First-principles data

| compound | symmetry | system | functional | remark | result |
|---|---|---|---|---|---|
| Ag₂CdS₄Si | #121 | palladium-for-silver substitution (Pd_Ag) | r2SCAN, against HSE06's band edges | - | donor ionisation energy (EC − ED) 1.51 eV; deepest defect energy level (above the VBM or below the CBM, whichever is closer) 0.60 eV; acceptor ionization energy 1.50 eV; defect capture barrier Eb (classical) 0.92 eV; acceptor PL peak energy 1.14 eV |
| BeCd₃O₄ | #31 | indium-for-cadmium substitution (In_Cd) | a hydrogen-like model (on r2SCAN's band mass) | a hydrogen-like estimate | donor ionisation energy (EC − ED) 0.03 eV; deepest defect energy level (above the VBM or below the CBM, whichever is closer) 0.03 eV |
| X2-yttrium orthosilicate | - | boron-for-silicon substitution (B_Si) | r2SCAN, against HSE06's band edges | - | donor ionisation energy (EC − ED) 4.86 eV; acceptor ionization energy 1.65 eV; deepest defect energy level (above the VBM or below the CBM, whichever is closer) 1.65 eV; defect PL peak position 3.48 eV; defect capture barrier Eb (classical) 2.10 eV |
| strontium orthogermanate | #33 | interstitial gallium atom (Gaᵢ) | r2SCAN, against HSE06's band edges | - | donor ionisation energy (EC − ED) 1.36 eV; acceptor ionization energy 4.11 eV; deepest defect energy level (above the VBM or below the CBM, whichever is closer) 2.49 eV |
| Bi₂Ca₂O₅ | #2 | interstitial nitrogen atom (Nᵢ) | r2SCAN, against HSE06's band edges | - | donor ionisation energy (EC − ED) 2.03 eV; acceptor ionization energy 2.17 eV; deepest defect energy level (above the VBM or below the CBM, whichever is closer) 1.71 eV |
| ZnIn2SnO6 | R3 | Co on Sn's site | r2SCAN, against HSE06's band edges | - | donor ionisation energy (EC − ED) 1.71 eV; acceptor ionization energy 2.27 eV; deepest defect energy level (above the VBM or below the CBM, whichever is closer) 1.26 eV |
| realgar (As4S4) | P21/c | Ge on As's site | r2SCAN+rVV10, against HSE06's band edges | - | donor ionisation energy (EC − ED) 2.11 eV; acceptor ionization energy 0.89 eV; deepest defect energy level (above the VBM or below the CBM, whichever is closer) 0.89 eV; defect PL peak position 1.18 eV; defect capture barrier Eb (classical) 1.85 eV |
| FeGeSi₃₀ | #1 | interstitial fluorine atom (Fᵢ) | r2SCAN, against HSE06's band edges | - | donor ionisation energy (EC − ED) 0.95 eV; acceptor ionization energy 0.83 eV; deepest defect energy level (above the VBM or below the CBM, whichever is closer) 0.40 eV |
| O₆Sn₂Zr | #162 | interstitial iron atom (Feᵢ) | r2SCAN, against HSE06's band edges | - | donor ionisation energy (EC − ED) 0.98 eV; acceptor ionization energy 4.61 eV; deepest defect energy level (above the VBM or below the CBM, whichever is closer) 2.32 eV |
| α-Si3N4 | P31c | Sc on Si's site | r2SCAN, against HSE06's band edges | - | donor ionisation energy (EC − ED) 5.24 eV; acceptor ionization energy 0.89 eV; deepest defect energy level (above the VBM or below the CBM, whichever is closer) 0.89 eV; defect PL peak position 4.64 eV; defect capture barrier Eb (classical) 7.89 eV |
| olivine-type GeMg₂S₄ | - | copper-for-magnesium substitution (Cu_Mg) | r2SCAN, against HSE06's band edges | - | donor ionisation energy (EC − ED) 2.65 eV; acceptor ionization energy 1.85 eV; deepest defect energy level (above the VBM or below the CBM, whichever is closer) 1.64 eV |
| α-platinum dioxide | #164 | iron-for-platinum substitution (Fe_Pt) | r2SCAN+rVV10, against HSE06's band edges | - | donor ionisation energy (EC − ED) 2.28 eV; acceptor ionization energy 1.23 eV; deepest defect energy level (above the VBM or below the CBM, whichever is closer) 1.23 eV; defect PL peak position 2.17 eV; defect capture barrier Eb (classical) 10.87 eV |